First-principles data

At the DFT (LDA) level, HfO₂:Si (Pca2₁, Si on 9.38% of cation sites) (stress-free, Hf₂₉Si₃O₆₄ SQS supercell, one configuration) (remark: not checked against measurements; uncertain, as one strain is very soft) shows an isotropic aggregate bulk modulus, (K_V + K_R)/2 of 192 GPa and a polycrystalline shear modulus in the Hill approximation of 70 GPa.
According to DFT-PBEsol, polar orthorhombic (Pca21) Hf0.25Zr0.75O2 with Ge on 6.25% of the cation sites (stress-free, one quasi-random Zr23Hf7Ge2O64 cell) (remark: not checked against measurements) has an isotropic aggregate bulk modulus, (K_V + K_R)/2 of 192 GPa and a polycrystalline shear modulus in the Hill approximation of 92 GPa.
At the DFT-r2SCAN level, the polar Pca2₁ phase of Hf₀.₅Zr₀.₅O₂ with 9.38 cat.% Mg and compensating vacancies on 4.69% of O sites (stress-free, Zr₁₅Hf₁₄Mg₃O₆₁ SQS supercell, one configuration) (remark: not checked against measurements) shows an isotropic aggregate bulk modulus, (K_V + K_R)/2 of 189 GPa and a polycrystalline shear modulus in the Hill approximation of 84 GPa.
According to DFT-r2SCAN, Al,Ga-codoped polar orthorhombic (Pca2_1) ZrO₂ with Al on 6.25% and Ga on 6.25% of the cation sites and compensating vacancies on 3.12% of the O sites (stress-free, Zr₂₈Al₂Ga₂O₆₂ SQS supercell, one configuration) (remark: not checked against measurements; the polar phase is strongly distorted) has an isotropic aggregate bulk modulus, (K_V + K_R)/2 of 178 GPa and a polycrystalline shear modulus in the Hill approximation of 73 GPa.